Calculated properties

Fe3Ni3O8 (iron nickel oxide) (R-3m) by LDA (VWN) (remark: doubtful) => DOS within ~0.4 eV of EF 0.743 states/eV per atom, spin polarization P close to the Fermi level -71.00 %, largest local spin magnetic moment μ_spin 1.317 Bohr magnetons
Ti8C5 (titanium carbide) (R-3m), P_C (site 3 of 3), 20% P substitution by PBE => DOS within ~0.4 eV of EF 0.513 states/eV per atom
PtPd2NiGe4 (platinum palladium nickel germanide) (Pm), As_Ge (next to 2 Ni, 3 Pd and 1 Pt), 12.5% As substitution by PBE => DOS within ~0.4 eV of EF 0.356 states/eV per atom
intermetallic AgPt3Au2 (C2), Li_Pt (site 2 of 3), 16.7% Li substitution by optB86b-vdW => DOS within ~0.4 eV of EF 0.637 states/eV per atom
C15 Al2Ca (Fd-3m), neutral Ca_Al, supercell of 24 atoms by PBEsol => DOS within ~0.4 eV of EF 0.502 states/eV per atom
TiPBr (Pmmn), Sn_Ti, substituted fraction x = 1/8 by PBE+D3(BJ) (remark: doubtful: the average over energy may be far from the value at the Fermi level itself, and can even change the other way) => DOS within ~0.4 eV of EF 0.298 states/eV per atom
MoAlSi (molybdenum aluminum silicide) (P3212), In_Al, substituted fraction x = 1/9 by PBEsol => DOS within ~0.4 eV of EF 0.450 states/eV per atom
W3MoSi8 (C2/m) by r²SCAN => DOS within ~0.4 eV of EF 0.097 states/eV per atom
AlGa3N2P2 (P3m1), under +2.4% of biaxial strain in the (0001) plane by LDA => DOS within ~0.4 eV of EF 0.072 states/eV per atom
bcc In, Ag_In, substituted fraction x = 1/32 by PBEsol (remark: doubtful) => DOS within ~0.4 eV of EF 0.475 states/eV per atom
TaTiNb2O8 (tantalum titanium niobium oxide) (Pmmm) by r²SCAN => DOS within ~0.4 eV of EF 0.458 states/eV per atom, spin polarization P close to the Fermi level 30.46 %, largest local spin magnetic moment μ_spin 0.473 Bohr magnetons
W2AlGaB2 (C2), Ge substituting for Al, 1 in 5 by PBE => DOS within ~0.4 eV of EF 0.227 states/eV per atom
R8 Ge (R-3), Mn_Ge (site 1 of 2), 6.25% Mn doping, +2.4% biaxial strain in the (0001) plane by PBE => DOS within ~0.4 eV of EF 0.273 states/eV per atom, spin polarization P close to the Fermi level 14.91 %, total magnetic moment per cell 3.189 Bohr magnetons, largest local spin magnetic moment μ_spin 3.272 Bohr magnetons
HfZrC (Pmn21), Mo substituting for Hf, 1 in 8 by PBE => DOS within ~0.4 eV of EF 0.602 states/eV per atom
Pt3Pd2 (C2/m), Ni substituting for Pd, 1 in 12 by PBE (remark: doubtful) => DOS within ~0.4 eV of EF 1.495 states/eV per atom, spin polarization P close to the Fermi level -5.97 %
TaZr2C2N (I4/mmm), neutral V_N, supercell of 30 atoms by MS2 => DOS within ~0.4 eV of EF 0.266 states/eV per atom
Pd5Au3 (I4/mmm) by WC (remark: doubtful) => DOS within ~0.4 eV of EF 0.879 states/eV per atom, ΔH_mix from the Fm-3m end members Au and Pd -76.19 meV atom⁻¹
MgCuAl2 (Cmcm) by r²SCAN+D3(BJ) => DOS within ~0.4 eV of EF 0.254 states/eV per atom
B2 TiOs (Pm-3m), neutral Os vacancy, 32-atom cell by TPSS => DOS within ~0.4 eV of EF 0.289 states/eV per atom
Sc3RuIr2P3 (scandium ruthenium iridium phosphide) (Amm2), As_P (next to 4 Ir, 2 Ru and 3 Sc), 16.7% As substitution by vdW-DF-C09 => DOS within ~0.4 eV of EF 0.452 states/eV per atom
ullmannite-type PdSbS (P213), Ge substituting for Sb, 1 in 8 by r²SCAN (remark: doubtful) => DOS within ~0.4 eV of EF 0.384 states/eV per atom
orthorhombic NiGe by LDA => DOS within ~0.4 eV of EF 0.305 states/eV per atom
LuYIr6B4 (lutetium yttrium iridium boride) (P6/mmm) by revPBE => DOS within ~0.4 eV of EF 0.352 states/eV per atom
InBNSb (R3m) by PBEsol => DOS within ~0.4 eV of EF 0.123 states/eV per atom